First-principles data

An O atom (bonded to 2 Si at 1.63 to 1.67 Å with an angle of 141°; 3.4 Å from the defect's centre; 1.0 Å into the amorphous SiO2 from the Si0.75Ge0.25/SiO2 interface at the channel's upper face) at a Si dangling bond (backed by two Si and one Ge) (charge 0; spin moment 1 μB; 0.5 Å into the Si0.75Ge0.25 from the Si0.75Ge0.25/SiO2 interface at the channel's upper face) in a stack of HfO₂/SiO₂ on s-Si₀.₇₅Ge₀.₂₅(001) (pseudomorphic to Si) was studied in r²SCAN ΔSCF on HSE06 geometries (remark: atoms' shifts narrowly missed their lab check; one small model of the interface; the alloy is an ordered stand-in; the mean of any spin-split line), where its core-level O 1s binding-energy shift (relative to the same atom without the defect) equals -0.03 eV. Within PBEsol (partly with r²SCAN force constants) + T-matrix and Boltzmann transport, a substitutional Y impurity at the B site in zinc blende boron arsenide (neutral, off-site Y, vacancy–interstitial-like, defect concentration 1×10²⁰ cm⁻³) (remark: the same calculation in r2SCAN missed its lab check; from a small supercell, whose images affect the defect strongly) is found to have a lattice thermal conductivity at 300 K (free paths limited by boundaries to 20 nm) of 15.0 W/(m K), a lattice thermal conductivity at 300 K (free paths limited by boundaries to 100 nm) of 30.6 W/(m K) and a lattice thermal conductivity at 300 K (free paths limited by boundaries to 1000 nm) of 47.4 W/(m K). the gas-phase reaction e + CI → C⁺ + I + 2e was studied in ωB97M-V//ωB97X-D3(BJ) (remark: not checked against measurements), where its thermochemical threshold energy at 0 K equals 13.86 eV. the gas-phase dissociative ionization e⁻ + YOF → YF⁺ + O + 2 e⁻ was studied in r²SCAN-D4//ωB97X-D3(BJ) (remark: not checked against measurements), where its thermochemical threshold energy at 0 K equals 12.90 eV. Within HISS, a-Al₂O₃/a-InGa₃Zn₂O₈ interface with a nearby oxygen vacancy (4.9 Å from interface 1 on the amorphous InGa₃Zn₂O₈ side) (remark: one site in one model; the glass itself may hold the carrier; a lower structure may be missing; the same calculation in HSE06 missed its lab check) is found to have a transition level above valence band of amorphous InGa3Zn2O8 (+2/0) of 3.31 eV. An In atom (bonded to 6 O; 3.76 Å from the defect) at interstitial H (charge +1; as a hydroxyl; nearest metals Ga at 2.4 Å, Ga at 2.5 Å, Zn at 2.7 Å, Ga at 3.0 Å and Ga at 3.1 Å) in InGaZnO₄ in the amorphous state was studied in r²SCAN (remark: not checked against measurements; a learned potential made the glass; without the cell's charged background, about 0.2 eV higher per unit of positive charge; with the core hole its sign may differ), where its initial-state In 1s binding-energy shift (relative to its element's mean in the defect-free film) equals -0.04 eV and its initial-state In 1s binding-energy shift (relative to the same atom without the defect) equals -0.10 eV. Within r²SCAN+rVV10, acetic acid adsorbed on Ir(111), with a quarter layer of O in fcc hollows (2×2) (molecularly adsorbed at 0.98 per nm²) (remark: at best metastable, as a reacted form is lower in r2SCAN+rVV10) is found to have a deformation energy of the surface of 0.09 eV, a deformation energy of the adsorbate of 0.22 eV, an interaction energy of the deformed adsorbate and surface of -1.53 eV and a nonlocal dispersion term of the adsorption energy of -0.34 eV. the formation of the TeBr₃⁺/Br⁻ ion pair in electron collisions with free TeBr₄ molecules was studied in CCSD(T)//ωB97X-D3(BJ) (remark: not checked against measurements), where its thermochemical threshold energy at 0 K equals 6.05 eV. Within RPBE//rev-vdW-DF2, the reaction Mo((CH3)3CN)2(CH3NCH2)(N(CH3)2)* → Mo((CH3)3CN)2(N(CH3)2)* + CH3NCH2* on Mo(110) (remark: the barrier may be too low, as DFT didn't follow the whole path) is found to have an activation barrier from the adsorbed reactant of 0.69 eV. Within r²SCAN ΔSCF, an interstitial O atom in beta-silicon nitride (charge 0, atom: Si with 4 N at 1.74 to 1.87 Å and 1 O at 1.80 Å, 1.8 Å from the defect) (remark: such values missed their lab check; the frozen core may make Si's shifts 10 to 20% too large) is found to have a core-level Si 2p binding-energy shift (relative to the perfect crystal) of 0.36 eV, an initial-state part of the Si 2p shift (relative to the perfect crystal) of 0.41 eV and a final-state (screening) part of the Si 2p shift (relative to the perfect crystal) of -0.05 eV. Within r²SCAN+rVV10, polar o-phase HfO₂:Ce (12.5% of cations) with the Ce atoms clustered on neighbouring sites (Hf₂₈Ce₄O₆₄ cell at zero stress, coherent polarization reversal via the tetragonal structure) (remark: this method missed its lab check; real films switch at far lower fields) is found to have an intrinsic coercive field from the path's steepest slope (forward) of 14.6 MV/cm and an intrinsic coercive field from the path's steepest slope (backward) of 14.5 MV/cm. Within RPBE-D3//r²SCAN+rVV10, HCOOH(ads) on a-HfO₂, OH site density 6.7 /nm² (molecularly adsorbed at 0.84 per nm²) (remark: not checked against measurements; one small patch, and a learned potential made the glass; at best metastable, as a reacted form is lower in r2SCAN+rVV10) is found to have an adsorption energy (negative if bound) of -0.92 eV. one N atom replacing one O atom in amorphous In-Ga-Zn oxide (In:Ga:Zn atomic ratio 2:3:1) (O site originally coordinated by two Ga at 1.86 and 2.06 Å and two In at 2.20 and 2.23 Å) was studied in HISS (remark: a learned potential made the glass; not checked against measurements, and a related check on crystals missed; one site in one model), where its transition level below conduction band (+1/-1) equals 1.65 eV and its transition level above valence band (+1/-1) equals 2.14 eV. the gas-phase reaction SiCl3(iPr-amd) → SiCl3 + iPr-amd (iPr-amd: N,N'-diisopropylacetamidinato) was studied in ωB97M-V//PBE0-D3(BJ) (remark: not checked against measurements), where its bond dissociation enthalpy at 298 K equals 424.1 kJ/mol, its Gibbs energy of reaction at 298 K and 1 bar equals 359 kJ/mol, its Gibbs energy of reaction at 500 K and 1 bar equals 314 kJ/mol and its Gibbs energy of reaction at 700 K and 1 bar equals 269 kJ/mol. Within HISS, V_O near the Si₄O₅N₂/Si(001) interface (at a depth of 4.3 Å in amorphous Si₄O₅N₂ from interface 1, 2-fold coordinated by Si) (remark: one site in one model; a metastable level in HSE06; the same calculation in HSE06 missed its lab check) is found to have a transition level above valence band of Si (+2/+1) of 0.04 eV. the aqueous conversion of [Sn(OH)2(H2O)] (distorted trigonal pyramidal, singlet) to [Sn(OH)2(H2O)2] (seesaw, singlet) (reaction balanced with liquid water) was studied in ωB97M-V/SMD//B3LYP-D4 with no outer waters (remark: not checked against measurements), where its standard Gibbs energy change at 25 °C equals 9.6 kJ/mol. Within PBE0-D3(BJ)//ωB97X-D3(BJ), the gas-phase dissociative electron attachment e⁻ + Ti(NMe2)2(OH)2 → Ti(NMe2)(OH)2 + NMe2⁻ (remark: not checked against measurements) is found to have a thermochemical threshold energy at 0 K of 2.56 eV. dangling bond on a silicon atom with two Si and one O nearest neighbors, in the vicinity of the interface of the Si(001)/SiO₂/Hf₀.₅Zr₀.₅O₂ stack (distance from interface 4 0.5 Å, within Si, underside (001) face adjoining SiO₂) was studied in HISS (remark: one site in one model; the same calculation in HSE06 failed its lab check), where its effective correlation energy U (charge 0) equals 1.09 eV. an isolated N⁰–Ti⁰ atom pair (screened-to-unscreened ratio of the internuclear potential, for the lowest state found) was studied in scalar-relativistic r²SCAN (remark: not checked against measurements), where its screening function (0.35 Å apart) equals 0.152, its screening function (0.4 Å apart) equals 0.126, its screening function (0.45 Å apart) equals 0.105, its screening function (0.5 Å apart) equals 0.0873 and its screening function (0.6 Å apart) equals 0.0571. Within r²SCAN+rVV10//rev-vdW-DF2, the surface reaction SiIOC(CH₃)(CHC(CH₃)(O))(ads) → SiOC(CH₃)(CHC(CH₃)(O))(ads) + I(ads) on PtSi(011) with Si termination (b < a < c setting) (remark: the same calculation in rev-vdW-DF2 missed its lab check) is found to have an activation barrier from the adsorbed reactant of 0.38 eV. the reaction Rh(acac)(cod)(g) + 11/4 chd(g) → Rh(s) + 55/12 C6H6(g) + 2 CO(g) + 27/4 H2(g) (acac: acetylacetonate, chd: 1,3-cyclohexadiene, cod: 1,5-cyclooctadiene) was studied in optB88-vdW//rev-vdW-DF2 (remark: this method missed its lab check, putting depositions too far uphill), where its electronic reaction energy equals 2.82 eV, its reaction free energy with each gas at 1 bar (200 °C) equals -4.81 eV, its reaction free energy with each gas at 1 bar (300 °C) equals -6.07 eV and its reaction free energy with each gas at 1 bar (400 °C) equals -7.35 eV. The initial uptake of bis(tert-butylimido)bis(dimethylamido)molybdenum after the inhibitor (dimethylamino)trimethylsilane (100 Pa; a full layer wherever it stays) on clean Mo(110) vs. a-Si₃N₄ bearing 4.3 NH₂/nm² and 4.3 NH/nm² (at 10 Pa precursor) was studied in transition-state theory on optB88-vdW//r²SCAN+rVV10 (no better than guessing on published processes) (remark: r2SCAN+rVV10 missed its lab check on sticking probabilities; first steps on ideal surfaces, not a film's selectivity; one patch of a glass that a learned potential made; the slab has a lower form; this approach missed its lab check on selectivity; uptake on Mo(110) may be too low), where its log10 of the uptake rate on Mo(110) over that on Si3N4 (150 °C) equals -11.5 and its log10 of the uptake rate on Mo(110) over that on Si3N4 (250 °C) equals -10.1. Within r²SCAN, the bcc Mo(110) / about 10 Å of melt-quenched Ta / bcc Mo(110) junction (lowest-energy of 2 small samples, layers listed bottom to top, close-packed rows parallel) (remark: a learned potential made the glass; the film has at least partly crystallized) is found to have a mean Bader charge of the interlayer's Ta atoms of 0.08 e. The reaction O-H* + MoOCl4 → O-MoOCl3* + HCl at a full inhibitor layer of butylphosphonic acid (bound by BuPO3H2 + OH* → PC4H10O3* + H2O; 5.4 per nm²), less one molecule per cell, on amorphous Al₂O₃ surface bearing 7.2 OH groups per nm² (1.11 nm² periodic slab, gas held at 10 Pa) was studied in transition-state theory on r²SCAN+rVV10 (remark: not checked against measurements; from a constrained structure, not a true saddle; one patch of a glass that a learned potential made; the reference layer relaxed to a lower form; the slab has a lower form; the true top may be higher; with estimated vibrations), where its log10 of the prefactor of the reaction from the adsorbed state in s⁻¹ (400 °C) equals 12.3 and its log10 of the rate constant of the reaction from the adsorbed state in s⁻¹ (400 °C) equals -0.3.